According to PBEsol, ZrVN (P3m1) has a ΔE$_f$ of -1.1 eV atom⁻¹.
At the PBEsol level, TiWPtCu (Pmmm, #47) shows a ΔE$_f$ of -0.2 eV atom⁻¹.